Calculated properties

KNa2BN2 [I4/mmm] / AMSET (r2SCAN's bands fitted to HSE06's, with spin-orbit coupling) / μ_p from AMSET at 300 K and 10¹⁹ holes/cm³: 2 cm² V⁻¹ s⁻¹ / Fröhlich scattering rate for holes in the pristine material at 300 K: 466.0 per ps / polar optical phonon (POP) fraction of intrinsic hole scattering at 300 K: 94 %
SrH2 [P63/mmc] / r²SCAN / μ_p from AMSET at 300 K and 10¹⁹ holes/cm³: 255 cm² V⁻¹ s⁻¹